Calculated properties

orthorhombic RuMn<sub>5</sub>Ta<sub>6</sub> (Immm) by r2SCAN meta-GGA -> σ<sub>abs</sub>/V for a small spherical nanoparticle in water at λ = 400–700 nm 6.8 μm²/μm³, σ<sub>abs</sub>/V for a small spherical nanoparticle in water at λ = 700–1350 nm 2.3 μm²/μm³
tetragonal Sn<sub>4</sub>GaAg<sub>3</sub>Sr<sub>2</sub> (P-4m2) by r2SCAN meta-GGA -> σ<sub>abs</sub>/V for a small spherical nanoparticle in water at λ = 400–700 nm 16 μm²/μm³, σ<sub>abs</sub>/V for a small spherical nanoparticle in water at λ = 700–1350 nm 5.8 μm²/μm³
Ni4Zn5 (I4/mmm) by r2SCAN meta-GGA -> σ<sub>abs</sub>/V for a small spherical nanoparticle in water at λ = 400–700 nm 19 μm²/μm³, σ<sub>abs</sub>/V for a small spherical nanoparticle in water at λ = 700–1350 nm 5.6 μm²/μm³
tetragonal Sn<sub>2</sub>AuPdBa (P4/nmm) by r2SCAN meta-GGA -> σ<sub>abs</sub>/V for a small spherical nanoparticle in water at λ = 400–700 nm 30 μm²/μm³, σ<sub>abs</sub>/V for a small spherical nanoparticle in water at λ = 700–1350 nm 5.6 μm²/μm³
hexagonal Ni<sub>2</sub>YbH<sub>6</sub> (P6/mmm) by r2SCAN meta-GGA -> σ<sub>abs</sub>/V for a small spherical nanoparticle in water at λ = 400–700 nm 17 μm²/μm³, σ<sub>abs</sub>/V for a small spherical nanoparticle in water at λ = 700–1350 nm 19 μm²/μm³
Hf2Au2Zn15 (R-3m) by r2SCAN meta-GGA -> σ<sub>abs</sub>/V for a small spherical nanoparticle in water at λ = 400–700 nm 11 μm²/μm³, σ<sub>abs</sub>/V for a small spherical nanoparticle in water at λ = 700–1350 nm 5.1 μm²/μm³
Mn4NiIrAl2 (P-4m2) by r2SCAN meta-GGA -> σ<sub>abs</sub>/V for a small spherical nanoparticle in water at λ = 400–700 nm 13 μm²/μm³, σ<sub>abs</sub>/V for a small spherical nanoparticle in water at λ = 700–1350 nm 6.6 μm²/μm³
orthorhombic NiNbP<sub>2</sub> (Pnma) by r2SCAN meta-GGA -> σ<sub>abs</sub>/V for a small spherical nanoparticle in water at λ = 400–700 nm 12 μm²/μm³, σ<sub>abs</sub>/V for a small spherical nanoparticle in water at λ = 700–1350 nm 4.7 μm²/μm³